{"compound": "InSb", "space_group": "P4/nmm", "system": "keeping the InBi lattice", "method": "vdW-DF-cx", "remark": "doubtful", "density of states within about 0.2 eV of the Fermi level [states/eV per atom]": 0.338}
{"compound": "L12 PtCu3", "system": "at a pressure of 2.5 GPa", "method": "DFT (PBEsol)", "remark": "doubtful", "density of states within about 0.2 eV of the Fermi level [states/eV per atom]": 0.478, "mean Fermi velocity [10⁵ m/s]": 5.067}